Computed values

Task: estimate the HISS+SOC result for the (001) surface of WTiO4 [P21] (10.1 Å film).
Answer: electron affinity 5.5 eV

Task: estimate the LDA result for a neutral Te vacancy (site 2 of 2) in a sheet of Mo5Se8Te2 (30-atom cell) (remark: doubtful).
Answer: electron affinity 4.5 eV

Q: What does r2SCAN give for a (100)-oriented surface of orthorhombic Al₃BP₃As [Pmm2, #25] (9.2-Å-thick slab)?
A: The electron affinity is 4.9 eV.

Q: What does HSEsol give for the (11-20) surface of Fr2HCl [R-3m] (14.2 Å film)?
A: The electron affinity is 0.8 eV.

Task: estimate the SCAN result for a sheet of Tl2ReBr6 [C2/m] (1 layer) (remark: not the ground state).
Answer: electron affinity 4.6 eV

Q: What does PBEsol+D3(BJ) give for a (112̄0)-oriented surface of rhombohedral CdAlAsSe [R3m, #160] (6.2-Å-thick slab)?
A: The electron affinity is 4.3 eV.

Task: estimate the HSE06 result for the (010) surface of ScAsTe [Pnma] (7.8 Å film).
Answer: electron affinity 4.1 eV

Q: What does PBEsol give for a (110)-oriented surface of triclinic CsSnS₃ [P1̄, #2] (10.8-Å-thick slab)?
A: The electron affinity is 3.4 eV.

Q: What does r2SCAN give for a (112̄0)-oriented surface of rhombohedral MgHgS₂ [R3̄m, #166] (3.9-Å-thick slab)?
A: The electron affinity is 3.6 eV.

Q: What does rVV10 give for a sheet of orthorhombic At [Cmce, #64] (layer count 1)?
A: The electron affinity is 5.2 eV.

Task: estimate the mBEEF result for a (112̄0)-oriented surface of trigonal RbHgBiBr₆ [P312, #149] (11.0-Å-thick slab).
Answer: electron affinity 4.1 eV

Q: What does BEEF-vdW give for a (100)-oriented surface of tetragonal Pb₃Sn₂SeTe₄ [I4/mmm, #139] (8.9-Å-thick slab)?
A: The electron affinity is 4.2 eV.

Q: What does PBEsol+D3(BJ) give for a (112̄0)-oriented surface of rhombohedral HgZn₄S₃Te₂ [R3m, #160] (4.1-Å-thick slab)?
A: The electron affinity is 3.1 eV.

Task: estimate the SCAN result for a (100)-oriented surface of tetragonal AlB₂P₂As [I4̄m2, #119] (3.4-Å-thick slab).
Answer: electron affinity 3.8 eV

Task: estimate the HSE06 result for a (100)-oriented surface of tetragonal Cs₂TlCl₅ [I4mm, #107] (19.3-Å-thick slab).
Answer: electron affinity 4.4 eV

Task: estimate the HSE06 result for a (110)-oriented surface of monoclinic ScCuSSe [C2/m, #12] (10.7-Å-thick slab).
Answer: electron affinity 3.8 eV

Q: What does r²SCAN+SOC give for a (100)-oriented surface of tetragonal SrScIn [P4/nmm, #129] (9.8-Å-thick slab)?
A: The electron affinity is 3.0 eV.

Task: estimate the WC result for a (010)-oriented surface of monoclinic SrLaCuTe₃ [P2₁/m, #11] (6.6-Å-thick slab).
Answer: electron affinity 3.3 eV

Q: What does PBEsol give for neutral antisite Zr on the Te sublattice in a sheet of ZrTeS₄ (36 atoms per supercell)?
A: The electron affinity is 4.9 eV.

Task: estimate the PBEsol+D3 result for a (110)-oriented surface of triclinic La₃AuS₆ [P1̄, #2] (7.1-Å-thick slab).
Answer: electron affinity 4.5 eV

Q: What does PBEsol give for a (100)-oriented surface of orthorhombic BeCdSe₂ [Pna2₁, #33] (13.5-Å-thick slab)?
A: The electron affinity is 3.9 eV.

Task: estimate the HISS+SOC result for a (100)-oriented surface of tetragonal CsRb₄Br₅ [I4/mmm, #139] (9.8-Å-thick slab).
Answer: electron affinity 1.3 eV

Q: What does LDA give for a (110)-oriented surface of orthorhombic CsCaBr₃ [Cmcm, #63] (12.4-Å-thick slab)?
A: The electron affinity is 2.6 eV.

Q: What does PBEsol give for a (112̄0)-oriented surface of rhombohedral Cd₄ZnSe₅ [R3m, #160] (6.3-Å-thick slab)?
A: The electron affinity is 4.1 eV.

Q: What does r2SCAN give for a (010)-oriented surface of monoclinic InGa₄AlSb₆ [Cm, #8] (13.1-Å-thick slab)?
A: The electron affinity is 3.9 eV.

Task: estimate the HSE06 result for the (010) surface of InGa2BAs4 [Cm] (5.9 Å film).
Answer: electron affinity 4.8 eV

Q: What does HISS give for the (100) surface of HgZnTe2 [Pna21] (3.8 Å film)?
A: The electron affinity is 3.4 eV.

Task: estimate the LDA result for a (112̄0)-oriented surface of rhombohedral Rb₄KH₅ [R3̄m, #166] (8.3-Å-thick slab).
Answer: electron affinity 1.1 eV

Q: What does r2SCAN give for the (010) surface of NaMn3O6 [C2/m] (8.4 Å film)?
A: The electron affinity is 4.1 eV.

Q: What does r2SCAN give for the (110) surface of SrYAgSSe2 [Cmcm] (3.9 Å film)?
A: The electron affinity is 3.4 eV.

Q: What does PBEsol give for a (010)-oriented surface of orthorhombic Sr₂HfTe₄ [Pbam, #55] (13.1-Å-thick slab)?
A: The electron affinity is 3.8 eV.

Q: What does PBEsol give for a (110)-oriented surface of monoclinic Mg₂TaN₃ [C2/c, #15] (9.9-Å-thick slab)?
A: The electron affinity is 2.5 eV.